Calculated properties

With HISS, we obtain for Ge(Sn) in tetragonal AgGaSn₂ (space group P4/mmm, #123) (12.5% Ge) (remark: doubtful) a D(E) averaged from about 0.4 eV below to about 0.4 eV above E_F of 0.292 states/eV per atom. Calculations on a neutral Ti vacancy (site 1 of 5) in Ti12InSn3 (space group Pmmm) (32-atom cell) with HSE yield a D(E) averaged from about 0.4 eV below to about 0.4 eV above E_F of 1.005 states/eV per atom. Calculations on orthorhombic ScPtGa (space group Pnma, #62) with WC yield a D(E) averaged from about 0.4 eV below to about 0.4 eV above E_F of 0.536 states/eV per atom. Calculations on neutral Va(Ni) (site 3 of 3) in orthorhombic CrRh₂Ni₅ (space group Pbam, #55) (32-atom cell) with BEEF-vdW yield a D(E) averaged from about 0.4 eV below to about 0.4 eV above E_F of 1.466 states/eV per atom, a spin polarization near E_F of -31.94 % and a highest spin magnetic moment among all atomic sites of 1.758 μ_B. With r²SCAN, we obtain for a neutral Se interstitial in Ni2Se3 (space group R-3c) (30-atom cell) a D(E) averaged from about 0.4 eV below to about 0.4 eV above E_F of 0.600 states/eV per atom. With LDA, we obtain for monoclinic Zr₄SnSiGe₂ (space group Cm, #8) a D(E) averaged from about 0.4 eV below to about 0.4 eV above E_F of 0.363 states/eV per atom. With HSE, we obtain for tetragonal Sr₄Pt₂Cd₆AlGa₇ (space group I4̄2m, #121) a D(E) averaged from about 0.4 eV below to about 0.4 eV above E_F of 0.378 states/eV per atom. Calculations on Br substituting for Se (site 1 of 4) in 6R-TaSe2 (space group R3m) (1 in 16) with rVV10 yield a D(E) averaged from about 0.4 eV below to about 0.4 eV above E_F of 0.618 states/eV per atom. Calculations on neutral Va(Pt) (site 1 of 5) in tetragonal VMoPt₁₄ (space group P4/mmm, #123) (32-atom cell) with r2SCAN+rVV10 yield a D(E) averaged from about 0.4 eV below to about 0.4 eV above E_F of 1.003 states/eV per atom, a spin polarization near E_F of 12.21 % and a highest spin magnetic moment among all atomic sites of 1.413 μ_B. Calculations on orthorhombic NbPt₃ (space group Pmmn, #59) with HSE yield a D(E) averaged from about 0.4 eV below to about 0.4 eV above E_F of 0.417 states/eV per atom. With GGA-PBEsol, we obtain for monoclinic Sr₃In₁₁ (space group C2/m, #12) a D(E) averaged from about 0.4 eV below to about 0.4 eV above E_F of 0.389 states/eV per atom. Calculations on a neutral Al vacancy (site 1 of 3) in Ru6Al5P (space group Immm) (24-atom cell) with GGA-PBEsol yield a D(E) averaged from about 0.4 eV below to about 0.4 eV above E_F of 0.729 states/eV per atom. Calculations on neutral Va(Ag) (site 3 of 3) in tetragonal Ca₂Ag₄ZnAl₃ (space group P4̄m2, #115) (30-atom cell) with HSE yield a D(E) averaged from about 0.4 eV below to about 0.4 eV above E_F of 0.405 states/eV per atom. Calculations on rhombohedral Hf₆CN₅ (space group R3̄, #148) with HSE yield a D(E) averaged from about 0.4 eV below to about 0.4 eV above E_F of 0.170 states/eV per atom. Calculations on monoclinic HfZr₂S₂Te₄ (space group Cm, #8) with rVV10 yield a D(E) averaged from about 0.4 eV below to about 0.4 eV above E_F of 0.287 states/eV per atom. With r²SCAN, we obtain for neutral Ca(Ir) in tetragonal CaNb₂Ir₂ (space group I4/mmm, #139) (25-atom cell) a D(E) averaged from about 0.4 eV below to about 0.4 eV above E_F of 0.649 states/eV per atom. Calculations on monoclinic Ti₄PdS₈ (space group C2/m, #12) with BEEF-vdW yield a D(E) averaged from about 0.4 eV below to about 0.4 eV above E_F of 0.388 states/eV per atom. Calculations on Ga(Al) (4-fold site) in monoclinic La₂PdAl₂ (space group C2/m, #12) (1 in 12) with MS-B86bl yield a D(E) averaged from about 0.4 eV below to about 0.4 eV above E_F of 0.779 states/eV per atom. Calculations on C substituting for N (site 2 of 7) in HfZr4Ti2N7 (space group R3m) (4.76% C) with GGA-PBEsol yield a D(E) averaged from about 0.4 eV below to about 0.4 eV above E_F of 0.348 states/eV per atom. Calculations on hexagonal Mg₆Y₆Rh₂Ag₂ZnAu (space group P6̄, #174) with LDA yield a D(E) averaged from about 0.4 eV below to about 0.4 eV above E_F of 0.757 states/eV per atom. Calculations on a neutral Se-on-Ga antisite in In2GaTe2Se (space group I4mm) (30-atom cell) with r²SCAN yield a D(E) averaged from about 0.4 eV below to about 0.4 eV above E_F of 0.388 states/eV per atom. With HSE, we obtain for Ag(Zn) (site 2 of 5) in orthorhombic Ca₂NiZn₇ (space group C222, #21) (1 in 21) (remark: doubtful) a D(E) averaged from about 0.4 eV below to about 0.4 eV above E_F of 0.358 states/eV per atom. With MS-PBEl, we obtain for hexagonal Nb₂CoAl₃ (space group P6₃/mmc, #194) a D(E) averaged from about 0.4 eV below to about 0.4 eV above E_F of 0.666 states/eV per atom. Calculations on Mn(Ti) in cubic Ti₄As₃ (space group I4̄3d, #220) (1 in 16) with LDA yield a D(E) averaged from about 0.4 eV below to about 0.4 eV above E_F of 0.813 states/eV per atom, a spin polarization near E_F of -1.47 %, a total spin magnetic moment of the cell of 3.719 μ_B and a highest spin magnetic moment among all atomic sites of 3.518 μ_B. Calculations on neutral Rh(Pd) in tetragonal RhPd₂In₄ (space group I4/mmm, #139) (28-atom cell) with r2SCAN+SOC yield a D(E) averaged from about 0.4 eV below to about 0.4 eV above E_F of 0.450 states/eV per atom. Calculations on Mg5Sc4 (space group I4/mmm) with MN12-SX yield a D(E) averaged from about 0.4 eV below to about 0.4 eV above E_F of 0.789 states/eV per atom. Calculations on neutral P(Si) in orthorhombic Nb₅Si₂P (space group Fmmm, #69) (32-atom cell) with HSE yield a D(E) averaged from about 0.4 eV below to about 0.4 eV above E_F of 0.439 states/eV per atom. Calculations on hexagonal SrCo₂Ga₉ (space group P6/mmm, #191) with vdW-DF2 (remark: doubtful) yield a D(E) averaged from about 0.4 eV below to about 0.4 eV above E_F of 0.407 states/eV per atom. Calculations on Se(S) in orthorhombic CoAsS (space group Pmn2₁, #31) (1 in 8) with r²SCAN yield a D(E) averaged from about 0.4 eV below to about 0.4 eV above E_F of 0.091 states/eV per atom. Calculations on a neutral Te vacancy (site 1 of 2) in Y8BTe4S3 (space group R-3m) (32-atom cell) with GGA-PBEsol yield a D(E) averaged from about 0.4 eV below to about 0.4 eV above E_F of 0.413 states/eV per atom. Calculations on Mg(Ca) in rhombohedral Ca₂Rh₃Pt (space group R3̄m, #166) (1 in 8) with HSE12s yield a D(E) averaged from about 0.4 eV below to about 0.4 eV above E_F of 0.490 states/eV per atom. Calculations on monoclinic Mn₇VB₈ (space group C2, #5) (close pair) with SOGGA yield a D(E) averaged from about 0.4 eV below to about 0.4 eV above E_F of 0.690 states/eV per atom, a spin polarization near E_F of 24.93 %, a total spin magnetic moment of the cell of 22.7 μ_B and a highest spin magnetic moment among all atomic sites of 1.879 μ_B.